First-principles data

trigonal Te (P3121), at 4.5 GPa by PBE+D3(BJ) → relative volume change -9.407 %
wurtzite LiCl, at 3 GPa by PBE → relative volume change -9.416 %